Simulation summary

Task: estimate the r2SCAN result for Sc3Zn4Sn2 in P-62m.
Answer: mass density 6.161 g/cm^3, average nearest-neighbor distance 2.719 Å, cell length a 6.813 Å, lattice parameter c 4.249 Å and mean separation ⟨d⟩ between tin and its 9 closest neighbors 2.869 Å